First-principles data

| Compound | Symmetry | Case | Method | Remark | ¹⁸³W A-tensor principal component with the smallest absolute value [MHz] | Tungsten-183 principal hyperfine parameter (middle by magnitude) [MHz] | ¹⁸³W principal hyperfine coupling constant of largest magnitude [MHz] |
|---|---|---|---|---|---|---|---|
| HfZrO4 | Pc | F on O's site next to W on Hf's site, polar orthorhombic phase, Hf and Zr in alternate (001) planes, charge +1, spin 1, on the O site with 2 Hf and 1 Zr at a mean 2.11 Å, about C1 symmetry, nucleus: W with 6 O at 2.02 to 2.22 Å and 1 F at 2.14 Å, part of the defect and with the most spin | HSE | transition-metal guests' couplings missed their lab check; much of the isotropic part may be the PAW potential's error; the PAW potential made test molecules' isotropic parts too large; the orbital term is left out, and may be large; the isotropic part lacks core polarization; in a test radical the isotropic part was over 25% off the all-electron value | -171 | -196 | -203 |